Computed values

A substitutional cadmium impurity at the lithium site ($\mathrm{Cd_{Li}}$) in LiNi$_{2}$P$_{2}$ [I4/mmm] (1 in 5) was studied in r²SCAN, where its lattice constant a equals 3.788 Å, its lattice constant c equals 9.057 Å, its average of the 16 shortest interatomic distances from the doping site equals 2.928 Å and its volumetric strain based on volume per atom equals 1.978 %.
Within HISS, the (11-20) surface of Li4SrAs2 [R-3m] (10.9 Å film) (remark: doubtful: it includes the strain energy of another functional's geometry) is found to have a surface energy γ of 0.84 J/m2.
A 2D slab of HfSnPtSe$_{6}$ [R3] (3 layers) was studied in optB88-vdW, where its EA equals 5.03 eV.
Within r2SCAN+SOC, the (001) surface plane of IrPdSi$_{2}$ [P2$_{1}$/m] (12.1 Å film) is found to have a WF of 4.69 eV.
Pd$_{4}$NiPt$_{4}$ [I4/mmm] was studied in PET-OMat-S (machine-learned potential), where its cell volume per atom equals 15.0 Å^3/atom.
Within GGA-PBEsol, the (0001) surface plane of Fe$_{2}$Ga$_{3}$ [P$\bar{3}$m1] (4.9 Å film) is found to have a surface energy γ of 1.74 J/m2.
Within r²SCAN, CoNi$_{3}$Al$_{3}$ [Imm2] is found to have a density of states N(E) averaged over approximately E$_{F}$ ± 0.2 eV of 0.604 states/eV per atom, a degree of spin polarisation around E$_{F}$ of -24.66 % and a maximum local spin moment of 1.626 μB.
Within HSE, the point defect S_N (site 1 of 5) in Ta5WCN5 [No. 6] (1 in 10) is found to have a density of states N(E) averaged over approximately E$_{F}$ ± 0.4 eV of 0.178 states/eV per atom.
A substitutional silver impurity at the gold site ($\mathrm{Ag_{Au}}$) in BaMgAu$_{2}$Ga [I$\bar{4}$m2] (1 in 10) was studied in PET-OMat-S (machine-learned potential), where its substitution energy equals 0.87 eV.
Within SG4, the (110) surface plane of Sc$_{4}$Ru$_{3}$Si [P4/mmm] (9.1 Å film) (remark: doubtful: it includes the strain energy of another functional's geometry) is found to have a surface energy γ of 2.04 J/m2.
La$_{2}$Sc$_{2}$O$_{4}$SeS [Amm2] was studied in SevenNet-0 (machine-learned potential), where its cell volume per atom equals 17.9 Å^3/atom.
Within r²SCAN, Ni$_{8}$Ga$_{2}$Sb [C2/m] is found to have a lattice constant a of 12.85 Å, a b lattice parameter of 3.680 Å, a lattice constant c of 5.694 Å, a ρ of 9.389 g cm⁻³, a mean nearest-neighbour distance of 2.442 Å and a β (conventional cell) of 106.3 deg.
The (100) surface of TiV2Mn [Immm] (8.8 Å film) was studied in LDA, where its density of states N(E) averaged over approximately E$_{F}$ ± 0.2 eV equals 1.069 states/eV per atom, its degree of spin polarisation around E$_{F}$ equals 18.96 % and its maximum local spin moment equals 3.306 μB.
Within LDA, the (10$\bar{1}$1) surface plane of Nb$_{7}$Rh$_{6}$ [R$\bar{3}$m] (4.4 Å film) is found to have a WF of 4.03 eV.
The (110) surface plane of AcOH [F$\bar{4}$3m] (6.2 Å film) was studied in MACE-MPA-0 (machine-learned potential), where its surface energy γ equals 0.62 J/m2.
Within r²SCAN, the (010) surface plane of PtPdSi$_{2}$ [Pmc2$_{1}$] (12.0 Å film) is found to have a surface energy γ of 2.10 J/m2.
Within GGA-PBEsol, the (100) surface plane of cuprous oxide [Cmcm] (11.0 Å film) is found to have a theoretical minimum direct band gap of 0.821 eV. When bulk Cu2O (Pn-3m) is measured, the band gap is 2.1 eV (298 K).
Within HISS, the (100) surface plane of TaV$_{4}$Ga$_{3}$ [Immm] (8.5 Å film) (remark: doubtful: it includes the strain energy of another functional's geometry) is found to have a surface energy γ of 2.33 J/m2.
Within OFR2, Ni2GaGe2 [Pmmn] (remark: doubtful: it includes the strain energy of another functional's geometry) is found to have a formation energy per atom of -0.21 eV atom⁻¹.
The (11-20) surface of CuIrS2 [R-3m] (10.7 Å film) was studied in optB86b-vdW, where its ionization energy equals 5.34 eV.
Within WC, the (11$\bar{2}$0) surface plane of Ba$_{2}$NiGe [R3m] (4.3 Å film) is found to have a WF of 1.64 eV.
The (10$\bar{1}$0) surface plane of LuIrSn [P$\bar{6}$2m] (12.9 Å film) was studied in r²SCAN, where its WF equals 3.82 eV.
Within HSE, a substitutional bismuth impurity at the zirconium site ($\mathrm{Bi_{Zr}}$) in barium zirconate [Imma] (1 in 8) (remark: doubtful) is found to have a theoretical widest gap in the density of states around E$_{F}$ of 1.588 eV, a net μ$_{spin}$ per cell of 0.500 μB and a maximum local spin moment of 0.093 μB. In the lab, undoped BaZrO3 (cubic perovskite, Pm-3m) shows a band gap of 5.3 eV.
K2PtCl6-type rubidium hexachlorotitanate was studied in rSCAN, where its theoretical E$_{gap}$ equals 2.62 eV.
Within GGA-PBEsol, Al$_{2}$Ga$_{3}$N$_{3}$As$_{2}$ [C2] is found to have a cell volume per atom of 14.7 Å^3/atom.
Within LDA, a neutral titanium vacancy ($\mathrm{V_{Ti}}$) (site 2 of 2) in Ti$_{4}$ZnInO$_{2}$ [P$\bar{6}$m2] (32-atom cell, from the pure elements) (remark: doubtful: it includes the strain energy of another functional's geometry) is found to have an E$_{form}$ of 1.81 eV.
Within GGA-PBEsol, the (100) surface plane of CdHg$_{2}$Te$_{3}$ [I$\bar{4}$m2] (4.6 Å film) is found to have a theoretical E$_{gap}$ of 1.41 eV.
Sc substituting for V in tetragonal LaVO4 [I41/amd] (1 in 6) was studied in HSE (remark: doubtful), where its net μ$_{spin}$ per cell equals 2 μB.
Within LAK, a neutral hydrogen interstitial defect ($\mathrm{H_{i}}$) in Ra$_{2}$MnF$_{6}$ [P$\bar{3}$m1] (27-atom cell) is found to have a net μ$_{spin}$ per cell of 16 μB and a maximum local spin moment of 4.591 μB.
Within GW (G₀W₀@r2SCAN), calcium scandate [Cmcm] is found to have a theoretical E$_{gap}$ of 5.00 eV.
A (11$\bar{2}$0)-cut slab of InGa$_{4}$Bi (about 7 Å thick, with Ge for the outermost Ga) was studied in N12 (remark: doubtful), where its WF equals 3.70 eV.
Within HSE, the (10-11) surface of Zr3O2 [R-3c] (13.8 Å film) is found to have a WF of 2.81 eV.